clean ruthenium (0001) surface, reaction HfCp(NMe2)3 → C11H22HfN3* + H* (by C-H scission; HfCp(NMe2)3 = (cyclopentadienyl)tris(dimethylamido)hafnium) at a full inhibitor layer of 2,2,6,6-tetramethyl-3,5-heptanedione (enol) (bound by Hthd → C11H19O2* + ½ H2; 1.9 per nm²), 1.57 nm² supercell
functional: rev-vdW-DF2//r2SCAN+rVV10
remark: not checked against measurements; a product has no bond to the surface, and might desorb
reaction energy to the adsorbed products, relative to the separated reactants: 1.03 eV

reaction of adsorbed MoF5 with adsorbed B to give adsorbed MoF4 and adsorbed BF on Mo(110) pre-covered with 23.2 B atoms per nm², surface cell area 1.12 nm²
functional: optB88-vdW//rev-vdW-DF2
remark: this method puts whole depositions too far uphill; a ligand has nearly left the adsorbed molecule; an adsorbed state may be short-lived
ΔE_rxn (species adsorbed separately): -1.23 eV